Simulation summary

When Zn diffusion via vacancies in cubic NbC (Fm-3m) (occupying the C lattice site, associated with a missing C atom) is calculated with PBEsol on r²SCAN geometries (remark: the same calculation in r2SCAN missed its lab check; the ideal crystal is unstable in this method), the activation energy of diffusion at a fixed vacancy concentration is 2.75 eV.

We ran RPBE on r²SCAN geometries on Be diffusion via vacancies in tetragonal AlTiN2 (I41/amd) (ordered alloy, substitutional on the N site, paired with a N vacancy) (remark: the same calculation in r2SCAN missed its lab check) and found that its activation energy of diffusion at a fixed vacancy concentration is 1.46 eV.

We ran RPBE on r²SCAN geometries on Sn diffusion via vacancies in hexagonal TaN (P-62m) (occupying the Ta lattice site, associated with a missing Ta atom) (remark: the same calculation in r2SCAN missed its lab check; may not be converged with the cell's size) and found that its activation energy of diffusion at a fixed vacancy concentration is 4.58 eV.

We ran r²SCAN on In diffusion via vacancies in hexagonal VN (P-6m2) (occupying the V lattice site, associated with a missing V atom) (remark: this method missed its lab check; a structure wasn't relaxed in its final electronic state) and found that its activation energy of diffusion at a fixed vacancy concentration is 1.73 eV.

When Ti migration by the vacancy mechanism in NbB2 (P6/mmm) (on Nb's site, paired with a vacancy of Nb) is calculated with optB86b-vdW on r²SCAN geometries (remark: the same calculation in r2SCAN missed its lab check), the activation energy of diffusion at a fixed vacancy concentration is 6.04 eV.

When Ga diffusion via vacancies in trigonal Ta2N (P-31m) (occupying the Ta lattice site, associated with a missing Ta atom) is calculated with RPBE on r²SCAN geometries (remark: the same calculation in r2SCAN missed its lab check), the activation energy of diffusion at a fixed vacancy concentration is 3.03 eV.

We ran PBEsol on r²SCAN geometries on Zn diffusion via vacancies in cubic RuSi (Pm-3m) (occupying the Si lattice site, associated with a missing Si atom) (remark: the same calculation in r2SCAN missed its lab check; may not be converged with the cell's size) and found that its activation energy of diffusion at a fixed vacancy concentration is 2.21 eV.

When Sc diffusion via vacancies in cubic AlRu (Pm-3m) (starting from Sc_Ru + V_Ru, lowest-energy pair with Sc moved to the Al site) is calculated with optB86b-vdW on r²SCAN geometries (remark: the same calculation in r2SCAN missed its lab check; an upper bound), the activation energy of diffusion at a fixed vacancy concentration is 2.01 eV.